Simulation summary

| formula | space group | case | theory | lattice thermal conductivity along the a axis within a single 100 nm grain [W m-1 K-1] | intragranular κ_lat along the b axis (grain size 100 nm) [W m-1 K-1] | lattice thermal conductivity along the c axis within a single 100 nm grain [W m-1 K-1] |
|---|---|---|---|---|---|---|
| Sr4HfO6 | R-3c, #167 | evaluated at temperature T = 300 K | r²SCAN | 2.0 | 2.0 | 3.0 |
| Al(SO4)F | C2/c, #15 | evaluated at temperature T = 600 K | r²SCAN | 3.2 | 3.0 | 3.7 |
| BaAgScSe3 | P21/m | at 300 K | r²SCAN+rVV10 | 0.72 | 1.4 | 0.80 |
| NiGaAlO4 | Imma, #74 | evaluated at temperature T = 300 K | r²SCAN+U | 15 | 18 | 15 |